Simulation summary

Crystal	Symmetry	Case	Theory	100 × F<sub>cubic</sub>/F<sub>harmonic</sub> at classical thermal displacements	Percentage contribution of four-phonon processes to the scattering of heat-carrying phonons	Percentage of κ<sub>lat</sub> carried by phonon coherences
t-aluminium fluoride	-	at 600 kelvin	r2SCAN	21	16	53
Y<sub>2</sub>Cu<sub>2</sub>O<sub>5</sub>	Pnma	at 300 kelvin	r2SCAN	18	4	7
beryllium metaphosphate	P2<sub>1</sub>/c	at 300 kelvin	r2SCAN	13	22	15
Mg2PdF8	C2/m	at 300 K	r2SCAN	17	13	7
K<sub>3</sub>Ag<sub>3</sub>As<sub>2</sub>	R-3m	at 300 kelvin	r2SCAN+rVV10	25	14	13
Gd5Ru2O12	C2/m	at 300 K	r2SCAN	15	3	4
MnZrS<sub>3</sub>	P2<sub>1</sub>/m	at 600 kelvin	r2SCAN	22	11	18
L12 VCo<sub>3</sub>	-	at 600 kelvin	r2SCAN	20	31	1